{"formula": "HfGeAs2Te6", "sg": "Cm", "case": "non-spin-polarized", "xc": "r2SCAN+rVV10", "formation energy [eV/atom]": -0.28}
{"formula": "Ni3B", "sg": "Pnma", "xc": "DFT-r2SCAN", "formation energy [eV/atom]": -0.24, "lab value": "formation enthalpy = -88.9 kJ/mol (orthorhombic, 298 K)"}
{"formula": "Zr3Os2Pt", "sg": "P-3m1", "xc": "DFT-r2SCAN", "formation energy [eV/atom]": -0.67}
{"formula": "Ca4BiO(BO3)3", "sg": "Cm", "xc": "DFT-r2SCAN", "formation energy [eV/atom]": -2.86}
{"formula": "Rb2GeIBr3", "sg": "Cm", "xc": "DFT-r2SCAN", "formation energy [eV/atom]": -1.34}
{"formula": "Ag2Te3", "sg": "C2", "xc": "r2SCAN+rVV10", "formation energy [eV/atom]": -0.02}
{"formula": "cubic double perovskite Ba2YBiO6", "xc": "DFT-HSE06", "formation energy [eV/atom]": -2.46}
{"formula": "PtIrO4", "sg": "Cmmm", "xc": "DFT-PBEsol", "formation energy [eV/atom]": -0.70}
{"formula": "SnWO4", "sg": "Cc", "xc": "DFT-HSE06", "formation energy [eV/atom]": -1.83, "lab value": "SnWO4 (phase not stated): formation enthalpy = -1163 kJ/mol, or -2.009 eV/atom (298 K)"}
{"formula": "Lu2ZrO2I4", "sg": "P3m1", "xc": "optB86b-vdW", "formation energy [eV/atom]": -2.11}
{"formula": "Tl2TiO3", "sg": "Cmcm", "xc": "DFT-r2SCAN", "formation energy [eV/atom]": -2.00}
{"formula": "PbIn2Se4", "sg": "R-3m", "xc": "r2SCAN+rVV10", "formation energy [eV/atom]": -0.65}
{"formula": "NaTl2F3", "sg": "I4/mmm", "xc": "DFT-r2SCAN", "formation energy [eV/atom]": -2.18}
{"formula": "CdVO2(PO4)", "sg": "P1", "xc": "DFT-r2SCAN", "formation energy [eV/atom]": -2.16}
{"formula": "WMo2Tc", "sg": "Fm-3m", "xc": "DFT-r2SCAN", "formation energy [eV/atom]": 0.06}
{"formula": "MgIn2SiP4", "sg": "I-42m", "xc": "DFT-r2SCAN", "formation energy [eV/atom]": -0.45}
{"formula": "NdZnSbO", "sg": "P4/nmm", "xc": "DFT-HSE06", "formation energy [eV/atom]": -1.78}
{"formula": "PbBi", "sg": "Amm2", "xc": "DFT-r2SCAN", "formation energy [eV/atom]": 0.07}
{"formula": "ScGaF6", "sg": "R-3", "xc": "DFT-r2SCAN", "formation energy [eV/atom]": -3.59}
{"formula": "MgNb2O4", "sg": "Pm", "xc": "DFT-r2SCAN", "formation energy [eV/atom]": -2.73}
{"formula": "K2MoGe2", "sg": "R-3", "xc": "DFT-r2SCAN", "formation energy [eV/atom]": 0.18}
{"formula": "double perovskite Ba2InTaO6", "xc": "r2SCAN+rVV10", "formation energy [eV/atom]": -3.05}
{"formula": "tetragonal TiSnO3", "xc": "r2SCAN+rVV10", "formation energy [eV/atom]": -2.52}
{"formula": "TlPbSCl", "sg": "P-1", "xc": "r2SCAN+rVV10", "formation energy [eV/atom]": -0.87}